Computed values

Calculations on the (100) face of Ac1 H1 O2 (P21/m, No. 11) (13.0 Å film) with hybrid DFT (HSE06) yield a distance between the film's outermost nuclei of 12.79 Å and a shortest distance between two atoms of 0.959 Å.